| formula | symmetry | theory | result |
|---|---|---|---|
| PdPtZn₃ | Cmcm, no. 63 | r2SCAN | electric field gradient V_zz at Pt -6.26 ×10²¹ V/m²; asymmetry parameter η of the Pt EFG tensor 0.07 |
| Ir₂PtZn₃Zr₃ | P-62m, no. 189 | r2SCAN | electric field gradient V_zz at Ir 31.9 ×10²¹ V/m²; asymmetry parameter η of the Ir EFG tensor 0.00 |
| NiPd₄Pt₂ | Cmmm, no. 65 | r2SCAN | electric field gradient V_zz at Pt -2.50 ×10²¹ V/m²; asymmetry parameter η of the Pt EFG tensor 0.87 |
| Co2Rh4GaAl | P4/mmm | r2SCAN | electric field gradient V_zz at Al -0.09 ×10²¹ V/m²; asymmetry parameter η of the Al EFG tensor 0.00; magnitude of the Al quadrupole coupling constant 0.305 MHz; highest nuclear quadrupole resonance frequency of aluminum 0.091 MHz |
| Ge₁₃Ir₄Y₃ | Pm-3n, no. 223 | r2SCAN | electric field gradient V_zz at Ir 5.92 ×10²¹ V/m²; asymmetry parameter η of the Ir EFG tensor 0.00; magnitude of the Ir quadrupole coupling constant 117 MHz; highest nuclear quadrupole resonance frequency of iridium 58.4 MHz |
| Au₂BiPd | P4/mmm, no. 123 | r2SCAN | electric field gradient V_zz at Au -14.7 ×10²¹ V/m²; asymmetry parameter η of the Au EFG tensor 0.00 |
| Ag₅HgO₆Sb | P-31c, no. 163 | r2SCAN | electric field gradient V_zz at Hg 15.9 ×10²¹ V/m²; asymmetry parameter η of the Hg EFG tensor 0.00; magnitude of the Hg quadrupole coupling constant 149 MHz; highest nuclear quadrupole resonance frequency of mercury 74.3 MHz |
| AgAuTe₄ | P2/c, no. 13 | r2SCAN+rVV10 | electric field gradient V_zz at Au 23.5 ×10²¹ V/m²; asymmetry parameter η of the Au EFG tensor 0.14; magnitude of the Au quadrupole coupling constant 311 MHz; highest nuclear quadrupole resonance frequency of gold 156 MHz |
| AuGa₃La₃ | C2/m, no. 12 | r2SCAN | electric field gradient V_zz at Au 32.1 ×10²¹ V/m²; asymmetry parameter η of the Au EFG tensor 0.29; magnitude of the Au quadrupole coupling constant 425 MHz; highest nuclear quadrupole resonance frequency of gold 216 MHz |
| Ge₂MgPt₂Sr | P-3m1, no. 164 | r2SCAN | electric field gradient V_zz at Pt 15.3 ×10²¹ V/m²; asymmetry parameter η of the Pt EFG tensor 0.00 |
| Cl₈Cs₃Hg₂Rb | P-3m1, no. 164 | r2SCAN+rVV10 | electric field gradient V_zz at Hg -21.0 ×10²¹ V/m²; asymmetry parameter η of the Hg EFG tensor 0.00 |
| Ge₄La₂Pt₃V | P-4m2, no. 115 | r2SCAN | electric field gradient V_zz at V 0.07 ×10²¹ V/m²; asymmetry parameter η of the V EFG tensor 0.00 |
| Au₂BiPSr₂ | P-6m2, no. 187 | r2SCAN+rVV10 | electric field gradient V_zz at Sr 0.45 ×10²¹ V/m²; asymmetry parameter η of the Sr EFG tensor 0.00; magnitude of the Sr quadrupole coupling constant 3.30 MHz; highest nuclear quadrupole resonance frequency of strontium 0.550 MHz; electric field gradient V_zz at Bi -36.6 ×10²¹ V/m²; asymmetry parameter η of the Bi EFG tensor 0.00 |
| ZrTi2Cu | Immm | r2SCAN | electric field gradient V_zz at Zr -4.80 ×10²¹ V/m²; asymmetry parameter η of the Zr EFG tensor 0.21; magnitude of the Zr quadrupole coupling constant 20.4 MHz; highest nuclear quadrupole resonance frequency of zirconium 6.08 MHz; electric field gradient V_zz at Ti -1.97 ×10²¹ V/m²; asymmetry parameter η of the Ti EFG tensor 0.67 |
| BaAuZn | Immm | r2SCAN | electric field gradient V_zz at Au 25.9 ×10²¹ V/m²; asymmetry parameter η of the Au EFG tensor 0.34 |
| AlPt₂Sr₂ | Immm, no. 71 | r2SCAN | electric field gradient V_zz at Pt -28.9 ×10²¹ V/m²; asymmetry parameter η of the Pt EFG tensor 0.64 |